MoW2S3Se3, I at the Se position (site 3 of 3) in a sheet, 11.1% I | GGA-PBE (remark: doubtful) | electron affinity χ 3.64 eV
V2BiTaLi4O12 (space group R3, No. 146) | MACE-MPA-0 (machine-learned potential) | bulk modulus K 95 GPa